Simulation summary

| crystal | space group | functional | calculated band-gap energy [eV] |
|---|---|---|---|
| α-SrSiO3 | C2/c | HSEsol | 6.4 |